- Sb2SSeTe in R3m: PBE+D3(BJ) frequency of the lowest Γ-point optical mode (negative values denote imaginary frequencies) 57.56 cm-1
- Hg2AsI in R3m: PBE+D3(BJ) frequency of the lowest Γ-point optical mode (negative values denote imaginary frequencies) 17.13 cm-1
- In2GaSb3 in Imm2: PET-MAD-S 1.6 (machine-learned potential) frequency of the lowest Γ-point optical mode (negative values denote imaginary frequencies) 47.84 cm-1
- IrCo3Ni2 in P-3m1: PET-OMat-S (machine-learned potential) frequency of the lowest Γ-point optical mode (negative values denote imaginary frequencies) 63.36 cm-1
- MoSi3C4 in P3m1: PET-OMAD-S (machine-learned potential) frequency of the lowest Γ-point optical mode (negative values denote imaginary frequencies) 102.2 cm-1
- ZnGeBr6 in R3: PET-MAD-S 1.6+D3(BJ) (machine-learned potential) frequency of the lowest Γ-point optical mode (negative values denote imaginary frequencies) 63.48 cm-1
- SnZnSe2 in R3m: MACE-MPA-0+D3(BJ) (machine-learned potential) frequency of the lowest Γ-point optical mode (negative values denote imaginary frequencies) 29.80 cm-1
- MnFe3 in R-3m: MEAM (force field) frequency of the lowest Γ-point optical mode (negative values denote imaginary frequencies) 72.56 cm-1
- In2GaAsSb2 in P3m1: GGA-PBEsol frequency of the lowest Γ-point optical mode (negative values denote imaginary frequencies) 32.09 cm-1
- Cu2CdSnO4 in C2/m: MACE-MPA-0 (machine-learned potential) frequency of the lowest Γ-point optical mode (negative values denote imaginary frequencies) 65.78 cm-1
- ordered Hf0.75Zr0.25 in P-6m2: PET-OMat-S (machine-learned potential) frequency of the lowest Γ-point optical mode (negative values denote imaginary frequencies) 55.10 cm-1
- ordered GaSe0.25S0.75 in Cm: SevenNet-0+D3(BJ) (machine-learned potential) frequency of the lowest Γ-point optical mode (negative values denote imaginary frequencies) 47.86 cm-1
- TiTaW2 in Cmm2: SevenNet-0 (machine-learned potential) frequency of the lowest Γ-point optical mode (negative values denote imaginary frequencies) 45.98 cm-1
- HfPt2SSe5 in Cm: PET-OMat-S+D3(BJ) (machine-learned potential) frequency of the lowest Γ-point optical mode (negative values denote imaginary frequencies) 40.93 cm-1
- AgCuAl2O4 in P-6m2: GGA-PBE frequency of the lowest Γ-point optical mode (negative values denote imaginary frequencies) 62.73 cm-1, average ε∞ 5.672
- Mg3H2Cl4 in I4/mmm: MACE-MPA-0 (machine-learned potential) frequency of the lowest Γ-point optical mode (negative values denote imaginary frequencies) 50.28 cm-1